AM05 predicts that Ti4AlC2Se (space group P-6m2) (on the lattice of Ti4GaC2Se) has a density of states within about 0.2 eV of the Fermi level of 0.255 states/eV per atom.
HSE06 gives tetragonal Cs2SnCl4Br2 (space group I4/mmm, #139) a calculated smallest direct gap of 3.485 eV.
RPA@r2SCAN predicts that AuCaBi (space group F-43m) has a formation energy of -0.7 eV per atom.
r2SCAN-L gives PdNiO2 (space group R-3m) (+1% biaxial strain in the (0001) plane, other dimensions held) a density of states within about 0.2 eV of the Fermi level of 0.623 states/eV per atom, a mean Fermi velocity of 2.938 10⁵ m/s, an energy relative to the unstrained cell of 2.096 meV/atom and a mean in-plane stress, positive in tension of 3.601 GPa.
G0W0+BSE gives Au2BrI (space group P42cm) a refractive index at 589 nm with excitons of 2.683.
PBEsol predicts that ScAgSSe (space group R-3m) has a bulk modulus of 77 GPa.
HSE06 predicts that monoclinic CsRb2Ir3S6 (space group Cm, #8) (ε_biax = +2% in the (001) plane) has a longest distance from Ir to its first shell of neighbours of 2.446 Å and a strain normal to the (001) plane of -1.354 %.
PET-OMat-S (machine-learned potential) gives monoclinic TiTa4Mo (space group C2/m, #12) (remark: without LO-TO splitting) a highest zone-center phonon frequency of 223 cm⁻¹.
LDA predicts that HfSn3SSe7 (space group P3m1) has a mean electron effective mass of 0.46 electron masses.
PBEsol predicts that tetragonal SrIrNiB2 (space group I-4m2, #119) has a formation energy of -0.4 eV per atom.
r2SCAN gives orthorhombic Ag4Cu (space group Immm, #71) a lowest optical phonon at the zone centre (negative if imaginary) of 58.79 cm⁻¹.
PBEsol+SOC predicts that cubic TiNbMoPt (space group F-43m, #216) has a density of states within about 0.2 eV of the Fermi level of 0.968 states/eV per atom.